Task: estimate the LDA result for ordered NaTaSe1.5S0.5 [P3m1].
Answer: cell volume per atom 18.6 Å^3/atom